Crystal & Space group & System & Functional & Remark & Result \\
\hline
Ge4S3Se5 & C2 & +2% biaxial strain in the (001) plane, other dimensions held & DFT-LDA & - & elastic strain energy 3.871 meV per atom; average in-plane stress (tensile positive) 1.273 GPa \\
W2VS3Se3 & - & sheet & DFT (PBE) & doubtful & vacuum work function 5.60 eV \\
AlGa3O6 & Cm & - & rSCAN & doubtful: it includes the strain energy of another functional's geometry & E_f -2.44 eV per atom \\
Pb2BeS2Se & #156 & - & PET-OMAD-S (machine-learned potential) & - & cell volume per atom 25.9 Å^3/atom \\
Zn2CdMgSi2O8 & #5 & - & DFT (PBEsol) & - & calculated bandgap energy 2.55 eV \\
W4NS & #119 & - & LAK & doubtful: it includes the strain energy of another functional's geometry & E_f 0.53 eV per atom \\
cesium tetrafluoroaluminate & #119 & - & DFT (PBEsol) & - & bulk modulus B 17 GPa \\
RbSnBr3 & Pm-3m & - & PBE+D3(BJ)+SOC & - & calculated bandgap energy 0.24 eV \\